Compound	Symmetry	System	Functional	Remark	E_f [eV per atom]	measured
Cd₄YAsO₄	#123	-	SevenNet-l3i5 (machine-learned potential)	-	-1.26	-
ordered Hg₀.₅Zn₀.₅S₀.₅Se₀.₅	#160	-	SCAN	doubtful: it includes the strain energy of another functional's geometry	-0.46	-
MgY2O4	I4/mmm	-	LAK	doubtful: it includes the strain energy of another functional's geometry	-3.45	-
TiN	P63/mmc	-	AM05	doubtful: it includes the strain energy of another functional's geometry	-1.76	TiN (NaCl type, Fm-3m): formation enthalpy = -336 kJ/mol (298 K)
MnPTe₃	#12	-	vdW-DF	doubtful: it includes the strain energy of another functional's geometry	0.06	-
ZnGeO₂	#129	-	LDA	doubtful: it includes the strain energy of another functional's geometry	-1.26	-
ordered GeCdSe₀.₅Te₁.₅	#47	-	PBEsol	-	-0.19	-
PbSn3O4	-	sheet	PBEsol	-	-1.23	-
wurtzite GaN	P63mc	-	LDA	doubtful: it includes the strain energy of another functional's geometry	-0.79	formation enthalpy = -0.817 eV/atom (standard heat of formation extracted from N2 equilibrium pressure curve, equilibrium N2 pressure)
ordered In₀.₂₅Ga₀.₇₅S	#156	-	r²SCAN+D3(BJ)	-	-0.79	-
NiVSi	#62	-	PBE	-	-0.59	-
ordered InP₀.₄As₀.₄Sb₀.₂	#160	-	LAK	doubtful: it includes the strain energy of another functional's geometry	-0.38	-
YNa₂Se₂F	#65	-	PBEsol	-	-1.88	-
GeCSe₄	#12	-	PBEsol	-	0.38	-
HfTaMoC3	C2/c	-	PBE	-	-0.53	-
BiSbS3	-	sheet	PET-OMAD-S (machine-learned potential)	-	-0.31	-